Computed values

formula  case  method  remark  isotropic ¹⁴N hyperfine coupling a [MHz]  axial ¹⁴N hyperfine coupling b (A∥ = a + 2b) [MHz]
beta-Si3N4  carbon-vacancy pair (C_Si–V_N), charge 0, spin 1/2, on the N site with 3 Si at a mean 1.73 Å, about Cs symmetry, nucleus: N with 1 C at 1.45 Å and 2 Si at 1.76 Å, 1.45 Å from the atom with the most spin  r2SCAN on HSE06 geometries  in a test radical the isotropic part was over 25% off the all-electron value  23.8  4.26